First-principles data

Task: estimate the r2SCAN+U+rVV10 result for RbMnBr2Cl in R-3m.
Answer: me* (∥ ab) 2.0 m₀

Task: estimate the r2SCAN+rVV10 result for C11H12O5S in P-1.
Answer: effective mass mn* for electrons 12° away from [101] 1.3 m₀, effective mass mn* for electrons 27° away from [11̄1̄] 5.3 m₀ and effective electron mass at 14° to the b* axis 9.8 m₀

Q: What does r2SCAN+U give for MnHfO₃ in R3̄, no. 148?
A: The me* (∥ ab) is 0.48 m₀ and the effective electron mass in the c direction is 0.54 m₀.

Q: What does r2SCAN+rVV10 give for CsInP in C2/m?
A: The me*[010] is 0.19 m₀, the effective mass mn* for electrons 9° away from [101̄] is 0.44 m₀ and the effective mass mn* for electrons 10° away from [101] is 3.4 m₀.

Q: What does r2SCAN+rVV10 give for C₃₂H₃₀Fe₂N₄O₂ in P1̄, no. 2?
A: The electron effective mass at 4° from the a axis is 6.0 m₀ and the effective mass mn* for electrons 7° away from [011̄] is 26 m₀.

Q: What does r2SCAN+rVV10 give for Cd₂Sn₂As₃P in C2, no. 5?
A: The electron effective mass at 5° from the normal to the bc plane is 0.024 m₀, the electron effective mass in a direction tilted 5 degrees from the c axis is 0.032 m₀ and the me*[010] is 0.034 m₀.

Task: estimate the r2SCAN+rVV10 result for Sr₂TeBrCl in C2/m, no. 12.
Answer: me*[010] 0.36 m₀, electron effective mass at 6° from the a axis 1.2 m₀ and electron effective mass in a direction tilted 6 degrees from the perpendicular to the ab plane 1.5 m₀

Task: estimate the r2SCAN+rVV10 result for Tl₂LaPuS₄ in P2/m, no. 10.
Answer: electron effective mass at 2° from the a axis 4.0 m₀, me*[010] 9.9 m₀ and electron effective mass in a direction tilted 2 degrees from the perpendicular to the ab plane 28 m₀

Task: estimate the r2SCAN result for CaPdTeO₆ in P3̄1c, no. 163.
Answer: me* (∥ ab) 3.6 m₀ and effective electron mass in the c direction 29 m₀

Task: estimate the r2SCAN result for Li₂SrGeS₄ in I4̄2m, no. 121.
Answer: me* (∥ ab) 0.49 m₀ and effective electron mass in the c direction 0.41 m₀

Q: What does r2SCAN give for BaRhAsO6 in P312?
A: The me* (∥ ab) is 14 m₀ and the effective electron mass in the c direction is 6.0 m₀.

Task: estimate the r2SCAN result for Cs₂RbCa₂F₇ in I4/mmm, no. 139.
Answer: me* (∥ ab) 0.48 m₀ and effective electron mass in the c direction 0.60 m₀